DFT results

When Pb4SnSe3Te2 (space group I4mm) is calculated with PBEsol, the volume is 30 A^3/atom.